Simulation summary

crystal & space group & case & method & remark & result \\
\hline
HfNb$_2$Te$_2$ & #139 & - & r2SCAN+rVV10 & - & layer strain upon isolation from the bulk 0.0 %; basal spacing of the crystal 9.16 angstrom; closest interlayer contact distance 4.00 angstrom \\
ordered Hf$_{0.5}$Ti$_{0.5}$O$_2$(110) slab & #65 & O-terminated, with Hf beneath, from the bulk band edges & r²SCAN & - & valence band maximum below the vacuum level 7.97 eV \\
BiAuCl6 & P-1 & (101) surface, ending in Cl over Cl and 4 Cl, from the bulk band edges & r2SCAN+rVV10 & - & CBM depth below vacuum 6.28 eV \\
Ca$_4$Ti$_3$O$_{10}$ & #61 & (Ca_Ti + Ti_Ca) defect complex, charge: 0 & r²SCAN & - & site-exchange energy for two neighboring atoms 2.29 eV \\
SrZr(PO4)2 & P-1 & Sr vacancy & r2SCAN with HSE06 band edges & - & ZPL (e⁻ capture at q = -1) 3.91 eV; Franck–Condon relaxation energy on electron trapping by the -1 charge state 1.46 eV; average vibrational quantum for electron capture by a centre of charge -1 89 meV; lower bound on the HR factor for electron capture at charge -1 16.4; classical electron capture barrier for charge state -1 1.02 eV; vertical emission energy for radiative electron capture by the -1 state 2.45 eV \\
YCoIn5 & P4/mmm & (001) surface, ending in 2 In over Co and, on the other side, ending in YIn over 2 In & r²SCAN & - & average surface energy 0.90 J/m2; mean tensile surface stress averaged over in-plane directions 1.7 N/m \\
monoclinic HfO2 & P21/c & O vacancy, site 4e at 0.43 0.17 0.66, in the growth that favours it most & r2SCAN with HSE06 band edges & further charges may be stable & ΔE$_f$(q = +2) with the Fermi energy at the VBM -6.41 eV; ΔE$_f$(q = +1) with the Fermi energy at the VBM -2.87 eV; ΔE$_f$(q = 0) with the Fermi energy at the VBM 1.20 eV; ΔE$_f$(q = -1) with the Fermi energy at the VBM 6.48 eV; ΔE$_f$(q = -2) with the Fermi energy at the VBM 11.98 eV \\
Sr$_2$MgSb$_2$ & #36 & $\mathrm{Mg_{Sr}}$, at (0, 0.03, 0) on Wyckoff site 4a, growth optimized to form this defect & r2SCAN+rVV10 with HSE06 band edges & - & ΔE$_f$(q = 0) with the Fermi energy at the VBM 0.85 eV; ΔE$_f$(q = -1) with the Fermi energy at the VBM 2.60 eV \\